Calculated properties

With harmonic transition-state theory on optB88-vdW//rev-vdW-DF2, we obtain for the reaction Cu(hfac)(cod)* → Cu(CF3C(O)CC(CF3)O)(cod)* + H* on Al-terminated θ-CuAl2(001) precovered with 1.6 hfac per nm² (1.83 nm² cell, cod: 1,5-cyclooctadiene, hfac: hexafluoroacetylacetonate) (remark: the same calculation in rev-vdW-DF2 missed its lab check on clean surfaces' barriers; the surface itself rearranges; the layer rearranges into a higher form than its reference, and a lower one may exist; an adsorbed state may be short-lived; it may split as it lands; may be too fast, as any rise to the separated fragments isn't counted) a log10(k_1/s⁻¹), forward step, T = 200 °C of -8.5, a log10(k_1/s⁻¹), forward step, T = 300 °C of -4.6 and a log10(k_1/s⁻¹), forward step, T = 400 °C of -1.9. Calculations on the reaction HCl(g) → HCl(surface, split or whole) on clean adatom/rest-atom reconstructed Si(111)-(2×2) after uptake of 5.9 HCl/nm² (1.53 nm² supercell) with RPBE//r2SCAN+rVV10 (remark: r2SCAN+rVV10 missed its lab check on metals; a rebuilt layer, which a real surface needn't reach) yield an average reaction energy from zero to this coverage of -1.74 eV and an average reaction energy from 3.9 per nm² to this coverage of -1.02 eV.